Calculated properties

With r2SCAN+rVV10, we obtain for 1T-hafnium ditelluride (space group P3̄m1, #164) an exfoliation energy of 19.9 meV/Å².